Computed values

Within ωB97M-V/SMD//B3LYP-D4, the second intermediate in the aqueous cleavage of the Si-P bond of SiH2(OH)-PH2 (a cluster model of phosphorus-doped silicon) by water (helped by NH3) (3 further explicit waters, etchant at 1 mol/L, associative path; at this point: with the bond broken and a new group on the center) is found to have an intrinsic atomic orbital charge on the central Si of 1.36 e and an intrinsic atomic orbital charge on the leaving P of -0.64 e.